First-principles data

B2 MgAg by revPBE+D3 → bulk modulus K 78 GPa [experimental value: bulk modulus = 66 GPa]